- wurtzite AlP, tin dopant on an aluminum site (Sn_Al), sublattice concentration 1/18: SevenNet-0 (machine-learned potential) substitution energy 1.23 eV